DFT results

PBE0 gives BaS [Pm-3m, no. 221] an ε(0) of 27.3. When BaS (Fm-3m) is measured, the static permittivity is 11.3.
r²SCAN+U, with HSE06's ε∞ predicts that perovskite CrO3Sc has an ε(0) of 19.3.
HSE predicts that perovskite BiO3Sr has an ε(0) of 32.6.
r²SCAN gives rhombohedral GaLaO3 an ε(0) of 30.8. In experiments on GaLaO3 (phase not stated), the static permittivity is 26 (single crystal, at 500 GHz).
B3LYP gives GaAlP2 [P-4m2] an ε(0) of 10.4.
r²SCAN gives beta-Al2TiO5 [Cmcm] an ε(0) of 14.3.
r²SCANh predicts that Mg2O4Zr [C2/m, no. 12] has an ε(0) of 13.7.
r²SCAN+U, with HSE06's ε∞ predicts that rhodonite (MnO3Si) [P-1, no. 2] has an ε(0) of 9.0. Measurements on it find a static permittivity of 7.1 (rhodonite, natural mineral).